Calculated properties

Compound & Space group & System & Functional & Remark & Result \\
\hline
cubic MoC & Fm-3m & at a pressure of 3 GPa & GGA-PBEsol & - & DOS within ~0.2 eV of EF 0.614 states/eV per atom; Fermi velocity averaged over the Fermi surface 5.997 10⁵ m/s; GH 175.1 GPa; VRH Young's modulus 453.9 GPa; c11 757.3 GPa; c12 178.5 GPa \\
PdNi3Ge4 & Pm & -2.4% uniaxial strain along [100] & AM05 & - & DOS within ~0.2 eV of EF 0.344 states/eV per atom \\
hexagonal HfMoN2 & P-6m2 & under biaxial strain of -4.5% in the (0001) plane & r²SCAN & - & DOS within ~0.2 eV of EF 0.309 states/eV per atom; Fermi velocity averaged over the Fermi surface 5.135 10⁵ m/s; strain-induced change in total energy 113.4 meV per atom; average in-plane stress (σxx + σyy)/2 (tensile > 0) -34.84 GPa \\
tetragonal Hf2CrCN2 & I4/mmm & - & GGA-PBEsol & not the ground state & DOS within ~0.2 eV of EF 0.336 states/eV per atom; spin polarisation in the vicinity of the Fermi level 20.70 %; largest on-site spin moment 2.162 Bohr magnetons; direction-averaged Drude plasma frequency 5.446 eV; ab-plane unscreened plasma frequency 6.270 eV; free-carrier plasma energy in the c direction 3.214 eV \\